With PW91, we obtain for the Au2Cu (0001) surface (P-3m1, trigonal) (t_film = 13.2 Å) a work function of 4.74 eV. With DFT-PBE, we obtain for the D022 ZrAl3 (100) surface (t_film = 5.9 Å) a work function of 4.12 eV. Measurements on ZrAl3 (phase not stated) find a work function of 3.31 eV (1400 K, approximate). With DFT-PBEsol, we obtain for the C14 Mg2Y (10-10) surface (t_film = 10.4 Å) a work function of 3.40 eV. With DFT (LDA), we obtain for the PtNiSi2 (010) surface (Pmc2_1, orthorhombic) (t_film = 11.7 Å) a work function of 4.79 eV.